Calculated properties

When CaMg3O2S2 in C2 is calculated with DFT (r2SCAN), the harmonic mean of the directional hole effective masses is 2.644 m_0.

We ran DFT (LDA) on K₂RuO₂Cl₄ in No. 139 (remark: doubtful) and found that its harmonic mean of the directional hole effective masses is 2.264 m_0.

We ran mBJ on ordered Mg₀.₅Zn₀.₅Se in No. 160 and found that its harmonic mean of the directional hole effective masses is 0.513 m_0.

We ran MS1 on CuZnHgBSe₄ in No. 82 and found that its harmonic mean of the directional hole effective masses is 0.368 m_0.

When ordered Ba₀.₅Sr₀.₅LaF₅ in No. 5 is calculated with hybrid DFT (HSE06) (remark: doubtful), the harmonic mean of the directional hole effective masses is 2.404 m_0.

We ran DFT (r2SCAN) on BaPbW2O8 in I-4m2 (remark: doubtful) and found that its harmonic mean of the directional hole effective masses is 1.708 m_0.

We ran HLE17 on ordered AgZnInTe₀.₅Se₂.₅ in No. 1 (remark: doubtful) and found that its harmonic mean of the directional hole effective masses is 0.971 m_0.

We ran r²SCAN+SOC on CdPbSSe in No. 160 and found that its harmonic mean of the directional hole effective masses is 0.668 m_0.

We ran mBJ on ordered Ga₀.₂Al₀.₈P in No. 119 and found that its harmonic mean of the directional hole effective masses is 0.395 m_0.

When SrPb₂O₂Cl₂ in No. 12 is calculated with DFT (LDA) (remark: doubtful), the harmonic mean of the directional hole effective masses is 2.466 m_0.

We ran optB88-vdW on Mg2CdHgZnSe5 in Cm and found that its harmonic mean of the directional hole effective masses is 0.268 m_0.

When Ti₂Os₃P₂ in No. 160 is calculated with TASK, the harmonic mean of the directional hole effective masses is 0.274 m_0.

We ran DFT (r2SCAN) on AlGa4N3O3 in Pmm2 (remark: doubtful) and found that its harmonic mean of the directional hole effective masses is 2.158 m_0.

We ran DFT-PBEsol on K₂CoO₂F in No. 164 (remark: doubtful) and found that its harmonic mean of the directional hole effective masses is 8.463 m_0.

We ran DFT-PBEsol on Al₂B₂P₃Sb in No. 160 and found that its harmonic mean of the directional hole effective masses is 0.306 m_0, its Hill shear modulus is 60.26 GPa, its polycrystalline Young's modulus (Hill) is 150.3 GPa, its second-order elastic constant C11 is 181.1 GPa and its second-order elastic constant C12 is 50.94 GPa.

When ordered FrCl₀.₂₅Br₀.₇₅ in No. 221 is calculated with DFT-PBEsol (remark: doubtful), the harmonic mean of the directional hole effective masses is 1.345 m_0.